{"compound": "non-crystalline Si3N4 with 4.3 surface NH2 and 4.3 surface NH per square nanometer", "system": "reaction N-H* + Ti(NMe2)4 → N-Ti(NMe2)3* + HNMe2 (Ti(NMe2)4 = tetrakis(dimethylamido)titanium) at a full inhibitor layer of acetylacetone (enol) (bound by Hacac + NH2* → C5H7O2* + NH3; 3.4 per nm²), lateral cell area 1.16 nm², under 10 Pa of gas", "method": "transition-state theory on HSE06-D3(BJ)//r2SCAN+rVV10", "remark": "not checked against measurements; from a constrained structure, not a true saddle; its edge-sharing tetrahedra may be unusually reactive; one patch of a glass that a learned potential made; the slab has a lower form; with estimated vibrations", "log10(k/s⁻¹) from the adsorbed state at 250 °C": -60.2}
{"compound": "C2H4 on the mixed aluminum/scandium-terminated Al3Sc (111) surface", "method": "rev-vdW-DF2", "remark": "this method missed its lab check", "ΔE_ads (negative for stable adsorption) [eV]": -0.99, "formation energy ΔE_f with respect to gaseous CH4 and H2 [eV]": 1.37}
{"compound": "the gas-phase ion-pair formation e⁻ + Mg(SiH3)Cl → MgCl⁺ + SiH3⁻ + e⁻", "method": "CCSD(T)//ωB97X-D3(BJ)", "remark": "not checked against measurements", "minimum energy thermochemically required for the reaction at 0 K [eV]": 8.88}
{"compound": "an isolated pair of neutral Pd atoms", "system": "lowest electronic state found, classical scattering by the repulsive part of the potential, by centre-of-mass energy", "method": "scalar-relativistic MP2", "remark": "not checked against measurements", "momentum-transport cross section for collisions at 100 eV [Å²]": 4.91, "momentum-transport cross section for collisions at 300 eV [Å²]": 3.18, "momentum-transport cross section for collisions at 1000 eV [Å²]": 1.83, "momentum-transport cross section for collisions at 3000 eV [Å²]": 1.02}
{"compound": "gas-phase dissociative ionization e⁻ + SiMe3(iBu) → SiMe3 + iBu⁺ (rearranged) + 2 e⁻", "method": "ωB97M-V//ωB97X-D3(BJ)", "remark": "not checked against measurements", "minimum energy thermochemically required for the reaction at 0 K [eV]": 10.23}
{"compound": "tetragonal MoSi2(112) slab with one atom of its terminating Si plane replaced by B", "system": "B moves off-site on relaxation", "method": "r2SCAN+rVV10 on rescaled rev-vdW-DF2 geometries", "remark": "the same calculation in rev-vdW-DF2 missed its lab check on pure metals", "substitution energy E_sub with BH3 gas minus 3/2 H2 as the B reservoir and solid Si as the Si reservoir [eV]": -0.51, "segregation energy ΔE_seg referenced to a like site 4.4 Å beneath the surface (negative values favour this site) [eV]": -1.37}
{"compound": "polar orthorhombic (Pca21) HfO2", "system": "(111) film at -3% biaxial strain, single domain, axis 1 the long one and 3 along the polarization as counted from fluorite", "method": "DFT (LDA)", "remark": "not checked against measurements", "piezoelectric constant e33 [C/m2]": -2.23, "piezoelectric constant e31 [C/m2]": -0.94, "piezoelectric constant e32 [C/m2]": -1.60, "piezoelectric constant e15 [C/m2]": -0.06, "piezoelectric constant e24 [C/m2]": 0.79}
{"compound": "a regular C-C bond with added F near the interface of SiO2 on the polar faces of 4H-SiC (model 4)", "system": "1.1 Å into the 4H-SiC from interface 1, the Si face, (0001), of 4H-SiC against SiO2", "method": "HISS", "remark": "one site in one model; the passivant doesn't stay bonded at the defect; not checked against measurements", "binding energy of F relative to a free F atom (positive if bound), charge state -1 before and after binding [eV]": 5.40, "E_bind(F) (isolated-atom reference, exothermic positive, E_F at midgap of 4H-SiC) [eV]": 2.57, "energy gain on capture of a neutral F atom from vacuum (Fermi level at the 4H-SiC conduction-band minimum, positive if exothermic) [eV]": 4.40}
{"compound": "bilayer of WSSe (Se-W-S from the bottom) on WSSe (S-W-Se from the bottom) in AbA CbC stacking", "system": "bottom-up stacking notation, uppercase anions", "method": "r2SCAN+rVV10", "remark": "not checked against measurements", "energy relative to AbA BaB stacking [meV per unit cell]": 25.74, "interlayer separation measured between the facing planes of atoms [Å]": 3.442, "interlayer shear mode of rigid layers [1/cm]": 9.1, "layer-breathing mode (LBM) frequency for rigid layers [1/cm]": 24.4}
{"compound": "a Si dangling bond (backed by one Ge, one O and one Si) with added Cl near the interface of HfO2/SiO2 on Si0.5Ge0.5(001) strained to Si", "system": "0.6 Å into the Si0.5Ge0.5 from interface 1, the upper (001) face of Si0.5Ge0.5 against SiO2", "method": "DFT-r2SCAN", "remark": "one site in one model; the site was built around H, so may be tight; a lower structure may be missing; not checked against measurements", "passivation energy ΔE_pass w.r.t. molecular Cl2 at E_F − E_VBM = E_g/2 in Si0.5Ge0.5 (< 0 if exothermic) [eV]": -2.68, "passivation reaction energy (negative if exothermic) from HCl, releasing 1/2 H2 (Fermi level at mid-gap of Si0.5Ge0.5) [eV]": -1.71}
{"compound": "amorphous In-Zn mixed oxide with a molar In-to-Zn ratio of 5:1", "system": "O atom (bonded to 4 In at 2.10 to 2.26 Å), non-defective cell, melt-quench realization 1", "method": "DFT-r2SCAN", "remark": "such values missed their lab check; a learned potential made the glass", "C_Q(¹⁷O) [MHz]": -2.60, "η (EFG)": 0.55}
{"compound": "amorphous In-Ga mixed oxide with a molar In-to-Ga ratio of 1:1", "system": "Ga atom (bonded to 5 O; 2.38 Å from the defect) at interstitial H (charge -1; as a hydroxyl; nearest metals Ga at 2.4 Å, Ga at 2.5 Å, Ga at 2.5 Å, Ga at 2.8 Å and In at 2.9 Å)", "method": "DFT-r2SCAN", "remark": "such values missed their lab check; a learned potential made the glass; it may ionize in a larger cell; metals trap two of the electrons, and in HSE06 such forms are almost never as stable as charge +1; includes a lasting rearrangement of the glass", "gallium-71 quadrupolar coupling C_Q [MHz]": 16.1, "η (EFG)": 0.31}